amorphous In-Ga-Zn oxide (In:Ga:Zn = 1:3:6), Ga atom (bonded to 4 O; to 5 O without the defect; 2.27 Å from the defect) at an O vacancy (charge +2; the missing O was bonded to 1 Ga and 3 Zn; nearest metals Zn at 2.1 Å, Ga at 2.3 Å, Zn at 2.5 Å, Zn at 2.6 Å and Zn at 3.1 Å) by HSE06 on r2SCAN geometries (remark: such values missed their lab check; a learned potential made the glass; includes a lasting rearrangement of the glass) → ⁷¹Ga quadrupole coupling C_Q (eQV_zz/h) 13.5 MHz
N-doped amorphous In-Ga-O (one N_O, In:Ga = 3:1), 0 charge state, N coordinated by two Ga (1.89, 1.91 Å) and one In (2.19 Å) by DFT (r2SCAN) (remark: a learned potential made the glass) → Bader effective charge of that N -1.20 e
a single Ru adatom on Ta(110) with Au in a quarter of its top layer by transition-state theory on r2SCAN+rVV10 (remark: not checked against measurements; the added element's arrangement is assumed) → adatom hop rate per path along the easy diffusion direction at 25 °C 4e-11 s⁻¹, adatom hop rate per path along the easy diffusion direction at 100 °C 1.5e-06 s⁻¹, adatom hop rate per path along the easy diffusion direction at 250 °C 0.26 s⁻¹, adatom hop rate per path along the easy diffusion direction at 400 °C 200 s⁻¹
reaction Ru(CH2CHCH2)(CH2CHCH)(cod)* → Ru(CH2CHCH2)(cod)* + CH2CHCH* on Ru(0001), cod: 1,5-cyclooctadiene by RPBE//rev-vdW-DF2 (remark: this method puts whole depositions too far uphill) → ΔE_rxn (species adsorbed separately) -0.31 eV